| formula | symmetry | system | theory | result |
|---|---|---|---|---|
| GeW6Mo12Se36 | P-3m1, #164 | - | r2SCAN+rVV10 | volume per atom 21.1 Å³ per atom |
| ThNiSb | F-43m, #216 | (111) face, non-spin-polarized | r²SCAN | surface energy per unit area 1.21 J/m^2 |
| Zr3SnB | Pm-3m | (100) surface | r2SCAN+rVV10 | surface energy per unit area 1.77 J/m^2 |
| KLu2AgS4 | R3m, #160 | - | r²SCAN | CBM effective mass 0.79 m_e |